Simulation summary

We ran r2SCAN meta-GGA on tetragonal La$_{2}$Mo$_{3}$O$_{12}$ (lanthanum(III) molybdate) in P-42$_{1}$m and found that its average atomic basin volume of lanthanum from Bader analysis is 19.2 Å³, its average atomic basin volume of molybdenum from Bader analysis is 11.6 Å³ and its average atomic basin volume of oxygen from Bader analysis is 18.7 Å³.
We ran r2SCAN meta-GGA on cubic Ta$_{2}$Am$_{2}$O$_{7}$ in Fd-3m and found that its average atomic basin volume of americium from Bader analysis is 19.4 Å³, its average atomic basin volume of tantalum from Bader analysis is 9.4 Å³ and its average atomic basin volume of oxygen from Bader analysis is 13.2 Å³.
When CaIr3Ga4 in P4/mmm is calculated with r2SCAN meta-GGA, the average atomic basin volume of calcium from Bader analysis is 13.2 Å³, the average atomic basin volume of iridium from Bader analysis is 24.8 Å³ and the average atomic basin volume of gallium from Bader analysis is 13.8 Å³.
When tetragonal Zn$_{5}$Ni$_{3}$La$_{2}$ in P-4m2 is calculated with r2SCAN meta-GGA, the average atomic basin volume of lanthanum from Bader analysis is 21.6 Å³, the average atomic basin volume of nickel from Bader analysis is 15.8 Å³ and the average atomic basin volume of zinc from Bader analysis is 17.1 Å³.
When rhombohedral NpIBrF in R3m is calculated with r²SCAN+rVV10, the average atomic basin volume of neptunium from Bader analysis is 19.9 Å³, the average atomic basin volume of iodine from Bader analysis is 43.9 Å³, the average atomic basin volume of bromine from Bader analysis is 36.4 Å³ and the average atomic basin volume of fluorine from Bader analysis is 11.5 Å³.
When hexagonal Ga$_{3}$Au$_{2}$PdMg$_{3}$ in P-62m is calculated with r2SCAN meta-GGA, the average atomic basin volume of magnesium from Bader analysis is 5.9 Å³, the average atomic basin volume of palladium from Bader analysis is 22.4 Å³, the average atomic basin volume of gold from Bader analysis is 29.6 Å³ and the average atomic basin volume of gallium from Bader analysis is 18.3 Å³.
We ran r2SCAN meta-GGA on monoclinic LuBaF$_{5}$ in C2/c and found that its average atomic basin volume of barium from Bader analysis is 22.7 Å³, its average atomic basin volume of lutetium from Bader analysis is 11.2 Å³ and its average atomic basin volume of fluorine from Bader analysis is 13.6 Å³.
We ran r2SCAN meta-GGA on tetragonal Pt$_{4}$Pd$_{8}$La in I4/mmm and found that its average atomic basin volume of lanthanum from Bader analysis is 19.9 Å³, its average atomic basin volume of palladium from Bader analysis is 16.2 Å³ and its average atomic basin volume of platinum from Bader analysis is 17.1 Å³.
When monoclinic CsHF$_{3}$ in P2$_{1}$/c is calculated with r2SCAN meta-GGA, the average atomic basin volume of cesium from Bader analysis is 36.7 Å³, the average atomic basin volume of hydrogen from Bader analysis is 0.9 Å³ and the average atomic basin volume of fluorine from Bader analysis is 17.0 Å³.
We ran r2SCAN meta-GGA on HfCuGeAs in P4/nmm and found that its average atomic basin volume of hafnium from Bader analysis is 13.8 Å³, its average atomic basin volume of copper from Bader analysis is 12.2 Å³, its average atomic basin volume of germanium from Bader analysis is 18.8 Å³ and its average atomic basin volume of arsenic from Bader analysis is 20.6 Å³.
When orthorhombic InSc$_{4}$SbO in Cmcm is calculated with r2SCAN meta-GGA, the average atomic basin volume of scandium from Bader analysis is 12.6 Å³, the average atomic basin volume of indium from Bader analysis is 39.0 Å³, the average atomic basin volume of antimony from Bader analysis is 39.5 Å³ and the average atomic basin volume of oxygen from Bader analysis is 12.4 Å³.
We ran r²SCAN+rVV10 on monoclinic ZrCuLiTe$_{3}$ in C2/m and found that its average atomic basin volume of lithium from Bader analysis is 4.2 Å³, its average atomic basin volume of copper from Bader analysis is 15.1 Å³, its average atomic basin volume of zirconium from Bader analysis is 15.1 Å³ and its average atomic basin volume of tellurium from Bader analysis is 40.6 Å³.
When orthorhombic In$_{4}$Au$_{2}$Nd in Pnma is calculated with r2SCAN meta-GGA, the average atomic basin volume of neodymium from Bader analysis is 21.7 Å³, the average atomic basin volume of gold from Bader analysis is 26.1 Å³ and the average atomic basin volume of indium from Bader analysis is 21.8 Å³.
We ran r²SCAN+rVV10 on monoclinic ScLaRb$_{2}$Se$_{4}$ in P2/m and found that its average atomic basin volume of rubidium from Bader analysis is 28.5 Å³, its average atomic basin volume of lanthanum from Bader analysis is 21.8 Å³, its average atomic basin volume of scandium from Bader analysis is 11.5 Å³ and its average atomic basin volume of selenium from Bader analysis is 38.4 Å³.
We ran r2SCAN meta-GGA on orthorhombic Pd$_{2}$CaSi in Pnma and found that its average atomic basin volume of calcium from Bader analysis is 12.8 Å³, its average atomic basin volume of palladium from Bader analysis is 21.3 Å³ and its average atomic basin volume of silicon from Bader analysis is 15.3 Å³.
When orthorhombic Ga$_{5}$MnV in Cmmm is calculated with r2SCAN meta-GGA, the average atomic basin volume of vanadium from Bader analysis is 11.2 Å³, the average atomic basin volume of manganese from Bader analysis is 12.2 Å³ and the average atomic basin volume of gallium from Bader analysis is 16.3 Å³.
We ran r2SCAN meta-GGA on tetragonal GaRhAg$_{2}$ in P4/mmm and found that its average atomic basin volume of silver from Bader analysis is 15.7 Å³, its average atomic basin volume of rhodium from Bader analysis is 17.4 Å³ and its average atomic basin volume of gallium from Bader analysis is 13.3 Å³.
When Rb2Rh2US6 in C2/m is calculated with r2SCAN meta-GGA, the average atomic basin volume of rubidium from Bader analysis is 27.4 Å³, the average atomic basin volume of rhodium from Bader analysis is 14.3 Å³, the average atomic basin volume of uranium from Bader analysis is 19.0 Å³ and the average atomic basin volume of sulfur from Bader analysis is 26.1 Å³.
We ran r2SCAN meta-GGA on orthorhombic Ho$_{2}$EuS$_{4}$ in Pnma and found that its average atomic basin volume of europium from Bader analysis is 20.1 Å³, its average atomic basin volume of holmium from Bader analysis is 15.2 Å³ and its average atomic basin volume of sulfur from Bader analysis is 29.0 Å³.
We ran r2SCAN meta-GGA on monoclinic CoMnY$_{2}$Ge$_{2}$C in Cm and found that its average atomic basin volume of yttrium from Bader analysis is 15.0 Å³, its average atomic basin volume of manganese from Bader analysis is 12.8 Å³, its average atomic basin volume of cobalt from Bader analysis is 13.8 Å³, its average atomic basin volume of germanium from Bader analysis is 22.5 Å³ and its average atomic basin volume of carbon from Bader analysis is 14.2 Å³.
When orthorhombic Ga$_{5}$Au$_{3}$Ca$_{2}$ in Cmc2$_{1}$ is calculated with r2SCAN meta-GGA, the average atomic basin volume of calcium from Bader analysis is 13.3 Å³, the average atomic basin volume of gold from Bader analysis is 26.3 Å³ and the average atomic basin volume of gallium from Bader analysis is 17.5 Å³.
When Ni6Ir2Si in C2/m is calculated with r2SCAN meta-GGA, the average atomic basin volume of nickel from Bader analysis is 10.3 Å³, the average atomic basin volume of iridium from Bader analysis is 16.6 Å³ and the average atomic basin volume of silicon from Bader analysis is 9.0 Å³.
When hexagonal Ga$_{9}$Tl$_{3}$O$_{2}$S$_{13}$ in P-6 is calculated with r2SCAN meta-GGA, the average atomic basin volume of thallium from Bader analysis is 31.0 Å³, the average atomic basin volume of gallium from Bader analysis is 11.6 Å³, the average atomic basin volume of oxygen from Bader analysis is 14.9 Å³ and the average atomic basin volume of sulfur from Bader analysis is 28.6 Å³.
We ran r²SCAN+rVV10 on monoclinic CrZnCsTe$_{3}$ in P2$_{1}$/m and found that its average atomic basin volume of cesium from Bader analysis is 38.9 Å³, its average atomic basin volume of zinc from Bader analysis is 15.5 Å³, its average atomic basin volume of chromium from Bader analysis is 12.8 Å³ and its average atomic basin volume of tellurium from Bader analysis is 41.5 Å³.